Task: estimate the r²SCAN result for Ag2AlBO4 [I-4].
Answer: compression modulus 159 GPa